Simulation summary

formula	space group	case	method	remark	thermal conductivity (lattice part, 200 K) [W/(m K)]	thermal conductivity (lattice part, 400 K) [W/(m K)]	thermal conductivity (lattice part, 600 K) [W/(m K)]
diamond (C)	-	Ni at an interstitial site (Ni_i), 1 × 10²⁰ neutral defects per cubic centimeter	PBEsol (partly with r2SCAN force constants) + T-matrix and Boltzmann transport	the same calculation in r2SCAN missed its lab check; from a small supercell, whose images affect the defect strongly	481	360	336
zincblende InP	F-43m	Bi dopant on a P site (Bi_P), 1 × 10²⁰ neutral defects per cubic centimeter	PBEsol (partly with r2SCAN force constants) + T-matrix and Boltzmann transport	the same calculation in r2SCAN missed its lab check	25.4	14.7	10.1
GaInZnO4	R3m	Nb dopant on a Ga site (Nb_Ga), modeled as ordered, 1 x 10^20 defects per cm^3 of charge +2, ignoring phonon scattering by free carriers, mean over all directions	r2SCAN + T-matrix and Boltzmann transport	this method missed its lab check on dopants that give free carriers; the defect's scattering is probably a little low; the real, disordered material conducts heat much less well	36.5	15.8	10.2
4H-SiC	-	Mo dopant on a Si site (Mo_Si), 4H, Si(k) site, q = +2, defect concentration 1×10²⁰ cm⁻³, free-carrier scattering neglected, directionally averaged	PBEsol (partly with r2SCAN force constants) + T-matrix and Boltzmann transport	the same calculation in r2SCAN missed its lab check on dopants that give free carriers; the defect's scattering is probably a little low; from a small supercell, whose images affect the defect strongly	244	116	81.0
beta-Si3N4	-	silicon vacancies, q = -4, defect density 1×10²⁰ cm⁻³, without phonon-carrier scattering, orientational average	HSE06 (partly with r2SCAN force constants) + T-matrix and Boltzmann transport	the same calculation in r2SCAN missed its lab check on dopants that give free carriers; the defect's scattering is probably a little low; this method makes the pure crystal's conductivity far too high; a lower structure may have been missed; this charge state may not be the stable one	119	64.9	47.0
alpha-Al2O3	R-3c	S on O's site, neutral, 1e20 defects/cm³, averaged over directions	PBEsol (partly with r2SCAN force constants) + T-matrix and Boltzmann transport	the same calculation in r2SCAN missed its lab check	54.8	22.4	14.8
wurtzite GaN	P63mc	Mo on Ga's site, charge +1, 2 unpaired electrons, no free-carrier scattering, 1e20 defects/cm³, averaged over directions	HSE06 (partly with r2SCAN force constants) + T-matrix and Boltzmann transport	the same calculation in r2SCAN missed its lab check on dopants that give free carriers; the defect's scattering is probably a little low; leaves out scattering by the defect's spin or reorientation; from a small supercell, whose images affect the defect strongly	214	111	76.7
wurtzite AlN	-	Cl dopant on a N site (Cl_N), q = +2, defect density 1×10²⁰ cm⁻³, without phonon-carrier scattering, orientational average	r2SCAN + T-matrix and Boltzmann transport	this method missed its lab check on dopants that give free carriers; the defect's scattering is probably a little low	280	127	87.0
bixbyite In2O3	Ia-3	Sb on In's site, S6-symmetric In site, charge +2, no free-carrier scattering, 1e20 defects/cm³	HSE06 (partly with r2SCAN force constants) + T-matrix and Boltzmann transport	the same calculation in r2SCAN missed its lab check on dopants that give free carriers; the defect's scattering is probably a little low	20.4	8.94	6.05
zincblende AlP	-	N dopant on a P site (N_P), 1 × 10²⁰ neutral defects per cubic centimeter	HSE06 (partly with r2SCAN force constants) + T-matrix and Boltzmann transport	the same calculation in r2SCAN missed its lab check	115	53.9	35.7
diamond cubic Si	Fd-3m	Zn at an interstitial site (Zn_i), 1 × 10²⁰ cm⁻³ defects in the +1 charge state, 1 unpaired electron each, excluding scattering by free carriers	r2SCAN + T-matrix and Boltzmann transport	this method missed its lab check on dopants that give free carriers; leaves out scattering by the defect's spin or reorientation	112	60.9	43.0
zinc-blende GaAs	F-43m	Be on Ga's site, charge -1, no free-carrier scattering, 1e20 defects/cm³	HSE06 (partly with r2SCAN force constants) + T-matrix and Boltzmann transport	the same calculation in r2SCAN missed its lab check on dopants that give free carriers; the defect's scattering is probably a little low	52.9	26.9	17.9
zinc-blende GeSi	F-43m	interstitial N, ordered model, charge -1, no free-carrier scattering, 1e20 defects/cm³	r2SCAN + T-matrix and Boltzmann transport	this method missed its lab check on dopants that give free carriers; the real, disordered material conducts heat much less well	72.0	42.0	31.5
wurtzite ZnO	P63mc	interstitial F, charge -1, no free-carrier scattering, 1e20 defects/cm³, averaged over directions	r2SCAN + T-matrix and Boltzmann transport	this method missed its lab check on dopants that give free carriers; the defect's scattering is probably a little low	56.0	27.1	17.3
MgO	Fm-3m	Cu dopant on a Mg site (Cu_Mg), charge state -1, free-carrier scattering neglected, defect concentration 1 × 10²⁰ cm⁻³	PBEsol (partly with r2SCAN force constants) + T-matrix and Boltzmann transport	the same calculation in r2SCAN missed its lab check on dopants that give free carriers; the defect's scattering is probably a little low	62.7	32.8	21.4
beta-Ga2O3	C2/m	Mg on Ga's site, octahedral Ga site, charge -1, no free-carrier scattering, 1e20 defects/cm³, averaged over directions	r2SCAN + T-matrix and Boltzmann transport	this method missed its lab check on dopants that give free carriers; the defect's scattering is probably a little low	29.6	13.0	8.41